{"formula": "MgCd2Sb6", "sg": "F222", "case": "temperature: 600, bands: hse06, carriers: electrons, doping: 19", "xc": "r²SCAN's bands fitted to HSE06's (with spin-orbit coupling)", "band gap of the bands used, in HSE06 with spin-orbit coupling [eV]": 0.49}
{"formula": "CaLu3CO3", "sg": "Pmmm, orthorhombic", "xc": "DFT-r2SCAN", "least plasma energy over polarisations [eV]": 3.41, "ratio of the second-greatest to the greatest of the three principal plasma energies": 0.94, "share of sunlight that a flat surface absorbs [%]": 56, "transmittance of daylight through a film 200 nm thick [%]": 5, "plasmonic quality −ε1/ε2 at 555 nm": 0.00, "reflectance at 555 nm [%]": 13}
{"formula": "Ca6Ti3Ta5N14", "sg": "P2/m, monoclinic", "xc": "DFT-r2SCAN", "shear modulus [GPa]": 158, "Young's modulus [GPa]": 383}
{"formula": "wurtzite gallium nitride", "sg": "P6_3mc, hexagonal", "xc": "evGW0", "computed band gap [eV]": 3.64, "expt.": "band gap 3.5 eV (hexagonal, 0 K)"}
{"formula": "Th2Pt4InSn", "sg": "P-3m1, trigonal", "xc": "DFT-r2SCAN", "formation energy [eV per atom]": -1.07}
{"formula": "La5Ni4C4 (001) surface", "sg": "I-4m2, tetragonal", "xc": "DFT-r2SCAN", "surface energy [J/m²]": 0.49}
{"formula": "Mg3Sn6As8", "sg": "P4_332, cubic", "xc": "r²SCAN+rVV10", "density [g/cm³]": 4.92, "energy above competing phases [meV/atom]": 79, "cohesive energy [eV/atom]": 3.21}
{"formula": "SiAs2S4", "sg": "C2, monoclinic", "xc": "DD-r²SCANH with spin-orbit coupling", "excess of the least direct gap over the band gap by DD-r2SCANH [eV]": 0.24}
{"formula": "LiWSbO6", "sg": "R3", "xc": "DFT-r2SCAN", "formation energy [eV per atom]": -2.01}
{"formula": "ThHf3Zr4TeS23", "sg": "Pm", "case": "carriers: holes", "xc": "HSE06 with spin-orbit coupling where it matters, at 300 K", "density-of-states mass of the holes in HSE06 [mₑ]": 1.33}
{"formula": "Ta3W4GeSi13", "sg": "C2", "xc": "r²SCAN+rVV10", "density [g/cm³]": 9.80, "energy above competing phases [meV/atom]": 65, "cohesive energy [eV/atom]": 6.29, "states at Fermi level [per eV per atom]": 0.18}
{"formula": "V7SbO20 (-111) surface", "sg": "P1, triclinic", "xc": "r²SCAN+rVV10", "surface energy [J/m²]": 0.91}
{"formula": "barium cerate", "sg": "R-3, rhombohedral", "xc": "DFT-HSE06", "highest vibration at Γ, without the longitudinal shift, in HSE06 [cm⁻¹]": 581, "strength of the strongest infrared line in HSE06 [km/mol per formula unit]": 2381, "strength per volume of all the infrared lines in HSE06 [km/mol per Å³]": 53.32, "share of the strongest infrared line in the strength of all, in HSE06 [%]": 49, "frequency of the strongest infrared line in HSE06 [cm⁻¹]": 224}
{"formula": "Ta2Ni3Si Laves phase (11-20) surface", "xc": "DFT-r2SCAN", "surface energy [J/m²]": 2.64}
{"formula": "AgGaO2", "sg": "Pna21", "xc": "phonons at Γ and the response to a field (r²SCAN)", "static permittivity, as AMSET was given it": 10.4, "polar phonon's effective energy [meV]": 45}
{"formula": "ordered OsTe0.75Se1.25", "sg": "P1, triclinic", "xc": "r²SCAN+rVV10", "magnetic moment [μB per atom]": 0.00}